Simulation summary

With MS2, we obtain for NiZn in P4/mmm (constrained to the PdZn lattice) a net moment of 0.00 μB/atom.

Calculations on CrPtO2 in C2/m (-2% biaxial strain in the (010) plane) with PBEsol yield a net moment of 0.00 μB/atom.